r2SCAN+rVV10 gives an inhibitor layer of aniline (bound by aniline + OH* → C6H6N* + H2O) on amorphous Al2O3 with 7.2 OH per nm² (1.11 nm² cell, 0.9 molecules per nm²) (remark: one patch of a glass that a learned potential made; the slab has a lower form) a ⟨d(N–Al)⟩ for bonds to the surface of 1.84 Å, an average Bader charge on each molecule's largest adsorbed fragment of -0.84 e and a Δμz of the cell relative to the uninhibited surface, with z along the outward normal and positive meaning positive end outward of -0.16 e Å.